First-principles data

compound & symmetry & system & functional & result & measured \\
\hline
BaB$_2$SnO$_6$ & R$\bar{3}$ & - & HSE06+BSE & ground-state direct-exciton binding energy 0.948 eV; real part of the complex refractive index at 589 nm with excitonic effects 1.849 & - \\
MoO2Cl2 & Pmc21 & - & HSE06+BSE & ground-state direct-exciton binding energy 1.272 eV & - \\
BeO & P42/mnm & -1.2% biaxial strain in the (001) plane & HSE06+BSE & ground-state direct-exciton binding energy 0.740 eV; first bright exciton energy E$_X$ 8.614 eV; real part of the complex refractive index at 589 nm with excitonic effects 1.753 & unstrained BeO (hexagonal, P63mc): refractive index 1.72 (at 589 nm); unstrained BeO (wurtzite, P63mc): exciton binding energy 175 meV \\
GaPbIO$_6$ & P312 & - & G0W0+BSE & ground-state direct-exciton binding energy 0.533 eV; first bright exciton energy E$_X$ 3.902 eV; real part of the complex refractive index at 589 nm with excitonic effects 2.062 & - \\
Sr2InTaO6 & Fm-3m & - & G0W0+BSE & ground-state direct-exciton binding energy 1.218 eV; first bright exciton energy E$_X$ 5.417 eV; real part of the complex refractive index at 589 nm with excitonic effects 2.052 & - \\
MgZnC$_2$N$_4$ & R$\bar{3}$m & 2:2 superlattice & HSE06+BSE & ground-state direct-exciton binding energy 0.738 eV; real part of the complex refractive index at 589 nm with excitonic effects 2.027 & - \\
hafnium dioxide & Pca2$_1$ & - & HSE06+BSE & ground-state direct-exciton binding energy 0.575 eV; first bright exciton energy E$_X$ 5.727 eV; real part of the complex refractive index at 589 nm with excitonic effects 2.252 & HfO2 (phase not stated): refractive index 1.95 (infrared) \\
cristobalite-type germanium oxide & P4$_1$2$_1$2 & - & HSE06+BSE & ground-state direct-exciton binding energy 0.847 eV; real part of the complex refractive index at 589 nm with excitonic effects 1.774 & GeO2 (phase not stated): refractive index 1.708 (at 589 nm, cation coordination 4, mean if anisotropic) \\
hexagonal close-packed argon & - & - & G0W0+BSE & ground-state direct-exciton binding energy 2.469 eV; first bright exciton energy E$_X$ 11.13 eV; real part of the complex refractive index at 589 nm with excitonic effects 1.316 & Ar (fcc, Fm-3m): exciton binding energy 2.36 eV (Wannier series Rydberg, fitted for n >= 2); Ar (solid, Fm-3m): refractive index 1.29 (at 488 nm, 60 K) \\
nitratine (nitrate of soda) & - & - & HSE06+BSE & ground-state direct-exciton binding energy 5.065 eV & - \\
CsAcSeTe & R3m & - & HSE06+BSE & ground-state direct-exciton binding energy 0.392 eV; first bright exciton energy E$_X$ 2.634 eV; real part of the complex refractive index at 589 nm with excitonic effects 2.679 & - \\
barium aluminum tantalate & Fm$\bar{3}$m & - & G0W0+BSE & ground-state direct-exciton binding energy 0.763 eV; real part of the complex refractive index at 589 nm with excitonic effects 2.185 & - \\